{"formula": "orthorhombic vanadium pentoxide", "sg": "Pmmn", "case": "+3% [010] uniaxial strain", "lab value": "unstrained V2O5 (Pmmn): band gap = 2.3 eV", "xc": "evGW0@r2SCAN", "computed band gap [eV]": 4.0}
{"formula": "Cs2TlIrCl6", "sg": "Fm-3m", "xc": "HSE12", "computed band gap [eV]": 3.7}
{"formula": "TiZrGe₂O₈", "sg": "Immm", "case": "pressurized to 5 GPa", "xc": "hybrid DFT (HSE06)", "computed band gap [eV]": 3.2}
{"formula": "Ga₂YGe₂", "sg": "P3̄m1", "case": "keeping the YAl₂Ge₂ lattice", "xc": "hybrid DFT (HSE06)", "computed band gap [eV]": 0.0}
{"formula": "TiAg₄Te₄", "sg": "I4̄2m", "xc": "hybrid DFT (HSE06)", "computed band gap [eV]": 1.6}
{"formula": "Na₃KCs₂H₄F₂", "sg": "C2", "xc": "hybrid DFT (HSE06)", "computed band gap [eV]": 3.9}
{"formula": "Al₄PAs₃", "sg": "P3m1", "case": "keeping the Ga₄PAs₃ lattice", "xc": "HISS", "computed band gap [eV]": 2.7}
{"formula": "TiCd2Sn", "sg": "P4/mmm", "xc": "hybrid DFT (HSE06)", "computed band gap [eV]": 0.0}
{"formula": "Cu₂AuSbS₄", "sg": "I4̄2m", "case": "-1% [001] uniaxial strain", "xc": "hybrid DFT (HSE06)", "remark": "doubtful", "computed band gap [eV]": 0.5}
{"formula": "SnCuYS₃", "sg": "Ama2", "xc": "TASK", "computed band gap [eV]": 2.0}
{"formula": "ZnPb₃S₃Te", "sg": "R3m", "xc": "DFT (r2SCAN)", "computed band gap [eV]": 1.0}
{"formula": "Sc2CSe", "sg": "P63/mmc", "case": "on the lattice of Y2CSe", "xc": "mBEEF", "computed band gap [eV]": 0.3}